With DFT-HSE06, we obtain for TaMoNb$_4$W$_6$ (#139) a bulk modulus K of 263 GPa. With DFT-PBEsol, we obtain for Na2CdSnS3Se (Cm) a bulk modulus K of 34 GPa.